Si-C cleavage by OH⁻(aq) in Si(OH)₃-CH(SiH₃)₂ (cluster model for SiC or SiCO), 3 additional explicit H₂O, etchant at 1 mol L⁻¹, associative reaction path
functional: ωB97M-V/SMD//B3LYP-D4
remark: this method missed its lab check
G(reactant complex) − G(separated reactants) at 25 °C: -11.3 kJ mol⁻¹
ΔG of TS1 for Si-O bond formation at 25 °C with respect to the separate reactants: 45.1 kJ mol⁻¹
ΔG of the adduct intermediate with respect to the separate reactants at 25 °C: 19.9 kJ mol⁻¹
Gibbs free energy of TS2 (Si–C bond cleavage with H transfer) relative to the separated reactants at 25 °C: 63.8 kJ mol⁻¹
relative Gibbs energy of the post-reaction complex (25 °C, separated reactants as zero): -88.6 kJ mol⁻¹

Re adatom on free-standing graphene with a divacancy having 4 edge C atoms substituted by O
functional: RPBE on r²SCAN+rVV10 geometries
remark: the same calculation in r2SCAN+rVV10 missed its lab check; a second code binds it more weakly; a lower state that displaces an atom of the sheet isn't counted
binding energy at the most stable site, relative to the free atom (positive = bound): 1.66 eV

W(110) (clean surface), reaction Hf(NEtMe)4 → C12H31HfN4* + H* (by C-H scission; Hf(NEtMe)4 = tetrakis(ethylmethylamido)hafnium) at a full inhibitor layer of acetylacetone (enol) (bound by Hacac → C5H7O2* + ½ H2; 2.7 per nm²), less one molecule per cell,, A = 1.48 nm² per cell
functional: rev-vdW-DF2//r²SCAN+rVV10
remark: not checked against measurements; other bonds change too
reaction energy with the products still adsorbed, referenced to the separated reactants: -1.15 eV

reaction Rh(acac)(cod)* + O* → Rh(CH3C(O)CHC(CH2)O)(cod)* + OH* on Rh(211), acac: acetylacetonate, cod: 1,5-cyclooctadiene
functional: optB88-vdW//rev-vdW-DF2
remark: the same calculation in rev-vdW-DF2 missed its lab check
activation barrier from reactants adsorbed at infinite separation: 1.01 eV

Mo(110) (clean surface), reaction Mo(CO)6 → Mo(CO)5* + CO* at a full inhibitor layer of C6H6 (bound by C6H6 → C6H5* + ½ H2; 2.6 per nm²), less one molecule per cell,, 10 Pa gas pressure, 1.54 nm² cell
functional: transition-state theory on rev-vdW-DF2//r²SCAN+rVV10
remark: not checked against measurements; no saddle was found; the product can fall back, so it assumes a further step that takes 1 s; the products lie above the transition state; with estimated vibrations
log10(net TOF / s⁻¹) at 150 °C, without competing reactions: -1.0
log10(net TOF / s⁻¹) at 250 °C, without competing reactions: -0.8
log10(net TOF / s⁻¹) at 350 °C, without competing reactions: -0.7

Si (Fd-3m), interstitial O at the Lomer edge dislocation, Burgers vector 1/2⟨110⟩, line along ⟨110⟩, glide plane (001), core structure: 5/7 ring, one defect per 15.4 Å of line
functional: HSE06 on r²SCAN geometries
remark: the same calculation in r2SCAN missed its lab check; the crystal between the cell's cores is strongly sheared
dislocation binding energy for a Fermi level 0.23 eV above the valence band maximum, positive if attractive: 1.53 eV
dislocation binding energy for a Fermi level 0.93 eV above the valence band maximum, positive if attractive: 1.53 eV

amorphous InGaZnO4 (cooled at 3 K/ps), O atom (bonded to 1 Ga and 2 Zn; to 1 Ga and 3 Zn without the defect; 1.88 Å from the defect) at interstitial H (charge -1; as a hydroxyl; nearest metals Ga at 2.4 Å, In at 2.5 Å, Zn at 2.6 Å, In at 2.6 Å and Ga at 3.5 Å)
functional: r²SCAN
remark: such values missed their lab check; a learned potential made the glass; metals trap two of the electrons, and in HSE06 such forms are almost never as stable as charge +1; includes a lasting rearrangement of the glass
¹⁷O quadrupole coupling C_Q (eQV_zz/h): -4.92 MHz
EFG asymmetry parameter η: 0.53

SiMe3(OH) adsorbed on bare α-Al2O3(0001), coverage 0.73 × 10¹⁴ cm⁻², molecular state
functional: rev-vdW-DF2//r²SCAN+rVV10
remark: not checked against measurements; at best metastable, as a reacted form is lower in r2SCAN+rVV10
Ead (negative values indicate attraction to the surface): -1.72 eV

amorphous SiOC (9 at.% C, no H, modeled as Si₄₂C₁₀O₆₄), one H2O molecule, TS geometry, bottleneck site of one supercell, within a ring formed by 7 Si, 2 C and 5 O atoms, centred 1.54 Å from the closest atom of the undistorted network, shortest contact H···O = 1.69 Å
functional: r²SCAN+rVV10
remark: the glass is a bond-switching model; for the intact gas, which may also react with the glass
ω_harm of the guest (7th highest mode, fixed host): 390 cm⁻¹
ω_harm of the guest (8th highest mode, fixed host): 300 cm⁻¹

a-In–Ga–Zn–O with cation ratio In:Ga:Zn = 1:3:6, Ga atom (neighbours O at 1.84, 1.90 and 1.91 Å; H at 1.56 Å; nearest metal Zn at 2.91 Å; 1.56 Å from the defect) at an O vacancy holding one H (charge +1; as H on metal; the missing O was bonded to 1 In, 1 Ga and 1 Zn; nearest metals Ga at 2.0 Å, Zn at 2.3 Å, In at 2.7 Å, Zn at 3.3 Å and Zn at 3.5 Å)
functional: LAK on r²SCAN geometries
remark: such values missed their lab check; a learned potential made the glass; includes a lasting rearrangement of the glass
C_Q (e²qQ/h) of ⁷¹Ga: -27.9 MHz
EFG asymmetry parameter η: 0.78

extra Mg atom in densified amorphous SiO₂, q = 0, average of the lowest-energy sites of the cells
functional: DD-PBE0 on r²SCAN geometries
remark: not checked against measurements; the glass is a bond-switching model
solution energy relative to a free Mg atom: -1.01 eV

gas-phase dissociation Mo(NtBu)2(NH2)⁻ → Mo(NtBu)2 + NH2⁻
functional: ωB97M-V//ωB97X-D3(BJ)
remark: not checked against measurements; a ground state's spin is unsure
ΔE_diss(0 K): 4.63 eV